We ran rVV10 on Bi substituting for Se (site 3 of 5) in NbMo3S3Se5 (Cm) (1 in 10) and found that its density of states within about 0.4 eV of the Fermi level is 0.482 states/eV per atom. When monoclinic Al4AgMgBa2 (C2/m) is calculated with r2SCAN, the transverse speed of sound in a polycrystal is 2.537 km/s and the elastic Debye temperature is 274.4 K. When a (010)-oriented orthorhombic NiPdGeSi surface (Pmc21) (5.9 Å thick film) is calculated with PET-OMat-S (machine-learned potential), the surface energy is 1.37 J/m². When a neutral native zinc interstitial in zinc-blende ZnPo (zinc-rich, 32 atoms/cell) is calculated with LDA (remark: doubtful), the defect formation energy is 1.52 eV. When Ni substituting for Ir in L12 TiIr3 (Pm-3m) (1 in 24) is calculated with r2SCAN, the lattice constant a is 3.842 Å, the mean distance from the doped site to its 12 nearest neighbours is 2.698 Å and the change in volume per atom is -0.683 %. When substitutional indium on the zinc site (site 2 of 8) in trigonal Zn8S3Se4Te (P3m1) (substituted fraction x = 1/24) is calculated with HSE06, the calculated widest gap near the Fermi level is 0.706 eV and the calculated gap between filled and empty levels is 0.000 eV. When MgAgBi (F-43m) is calculated with r2SCAN, the energy of formation is -0.14 eV per atom. When orthorhombic Pd2PtLa2 (Immm) is calculated with vdW-DF3-opt2 (remark: doubtful: it includes the strain energy of another functional's geometry), the energy of formation is -0.90 eV per atom. When cubic PbY3C (Pm-3m) is calculated with WC, the density of states within about 0.4 eV of the Fermi level is 0.441 states/eV per atom. We ran LDA on a neutral lanthanum monovacancy (6-fold site) in tetragonal CuLa3N3 (P4/mmm) (cell size N_atoms = 28) and found that its density of states within about 0.4 eV of the Fermi level is 0.178 states/eV per atom. We ran GW (G0W0@r²SCAN) on LaGaOSe2 (Pca21) and found that its calculated widest gap near the Fermi level is 2.805 eV and its calculated gap between filled and empty levels is 2.805 eV. When SbP5 (P21/m) is calculated with rVV10, the density of states within about 0.4 eV of the Fermi level is 0.130 states/eV per atom.